| Crystal | Symmetry | Method | Remark | CBM effective mass [m₀] |
|---|---|---|---|---|
| BeAg2TiSe4 | I-4 | GGA-PBEsol | - | 1.01 |
| Pb5Se4Te | R3m | GGA-PBEsol | - | 0.35 |
| Rb2Li2ThO4 | C2/m | r2SCAN+D3(BJ)-ATM | - | 0.49 |
| MgZnSe2 | R3m | MGGAC | - | 0.20 |
| InScMo2O8 | P-3m1 | TM | doubtful | 1.40 |
| Na2RbRhCl6 | R3 | r2SCAN+D3(BJ) | doubtful | 3.74 |
| BaSr5O6 | P-62m | r2SCAN meta-GGA | - | 0.74 |
| BaSrInRh3O8 | R3m | r2SCAN meta-GGA | - | 1.25 |
| Be3ZnSe3Te | Pm | GGA-PBEsol | - | 0.40 |
| Li2N3Br | P4/mbm | mBEEF | - | 0.79 |
| Cs5AuO2S | P4/mmm | GGA-PBEsol | - | 0.95 |
| Cu3VSe3Te | R3m | MS-B86bl | - | 1.66 |
| ScSb3SeTe5 | Pm | HSE06+D3(BJ) | doubtful | 0.20 |
| Tl2PdHgCl6 | C2/m | GGA-PBEsol | - | 1.48 |
| TlZrS2Cl | P21/m | BEEF-vdW | doubtful | 1.11 |
| Ca3BiBrCl2 | P4/mmm | HSE06 hybrid DFT | - | 0.41 |
| BeInAlSe3S | P1 | GGA-PBEsol | - | 0.19 |
| Ag2Hg4B2Se3S5 | P1 | GGA-PBEsol | - | 0.07 |
| FrInSe2 | R-3m | MS0 | - | 0.14 |
| KBSiS4 | I-4 | TASK | - | 1.06 |
| Rb2Hg2TeSe | C2/m | GGA-PBEsol | - | 0.34 |
| LiNbIrGa | F-43m | TASK | - | 0.27 |
| ScY2LuO6 | P3m1 | GGA-PBEsol | - | 1.19 |
| Na4SrP2 | R-3m | GGA-PBEsol | - | 0.11 |
| In4GaAs5 | I-4 | TASK | - | 0.04 |
| RbLaO2 | P63/mmc | r2SCAN+D4 | - | 0.79 |
| MgZnCdS3 | P1 | HSE06 hybrid DFT | - | 0.22 |
| MgLaNS | R3m | MGGAC | - | 0.71 |
| PbCd2S3 | Imm2 | r2SCAN meta-GGA | - | 0.66 |
| KScCdF6 | P312 | GGA-PBEsol | - | 0.71 |
| AgCd2AlSe4 | I-42m | OFR2 | - | 0.11 |
| Au3NbTe4 | P-43m | GGA-PBEsol | doubtful | 1.00 |